[transition-state theory on r²SCAN+rVV10] distorted cubic TaN(100), bare, reaction HfCpCl3 → Hf(C5H5)Cl2* + Cl* (HfCpCl3 = trichloro(cyclopentadienyl)hafnium), lateral cell area 1.54 nm², under 10 Pa of gas (remark: this method missed its lab check on sticking probabilities; a structure isn't fully relaxed; its electronic state is in doubt; the ideal slab's distortion is peculiar to this cell): log10 of the prefactor of the reaction from the adsorbed state in s⁻¹ (250 °C) = 13.3, log10 of the rate constant of the reaction from the adsorbed state in s⁻¹ (250 °C) = 2.9
[optB88-vdW//r²SCAN+rVV10] amorphous Al2O3 with 7.2×10¹⁴ OH/cm², reaction [C6H5O3P]H* + MoCl5 → [C6H5O3P]MoCl4* + HCl at a full inhibitor layer of phenylphosphonic acid (bound by PhPO3H2 + OH* → PC6H6O3* + H2O; 3.6 per nm²), 1.11 nm² supercell (remark: not checked against measurements; a chelated product may be lower; one patch of a glass that a learned potential made; the slab has a lower form): reaction energy (from the separated reactants to the separated products) = 0.45 eV
[transition-state theory on rev-vdW-DF2//r²SCAN+rVV10] clean, unfunctionalized surface of amorphous HfO2, reaction Hf(MeCp)2Me(OMe) → Hf(MeCp)2(OMe)* + Me* (Hf(MeCp)2Me(OMe) = methoxo(methyl)bis(methylcyclopentadienyl)hafnium), lateral cell area 1.19 nm², under 10 Pa of gas (remark: this method missed its lab check on sticking probabilities; crowded by its periodic images; no saddle was found; one patch of a glass that a learned potential made; the adsorbed molecule has a nearly broken bond; the product can fall back, so it assumes a further step that takes 1 s): log10 of the net rate per site in s⁻¹, ignoring competing reactions (150 °C) = 4.1, log10 of the net rate per site in s⁻¹, ignoring competing reactions (250 °C) = 4.0, log10 of the net rate per site in s⁻¹, ignoring competing reactions (350 °C) = 1.3, log10 of the net rate per site in s⁻¹, ignoring competing reactions (450 °C) = -1.2
[optB88-vdW//r²SCAN+rVV10] bare Cu(111) slab, reaction AlHMe2 → AlMe2* + H* (AlHMe2 = hydridodimethylaluminium) at a full inhibitor layer of butanethiol (bound by BuSH → C4H9S* + ½ H2; 6.1 per nm²), 1.48 nm² supercell (remark: not checked against measurements): reaction energy (from the separated reactants to the adsorbed products) = 0.76 eV